DFT results

| Compound | Symmetry | System | Method | Theoretical band gap [eV] |
|---|---|---|---|---|
| HfZr2NbS8 | C2/m | - | rev-vdW-DF2 | 0.00 |
| Pd3Cu7 | C2/m | (100) surface, 6.4 Å film | HISS | 0.00 |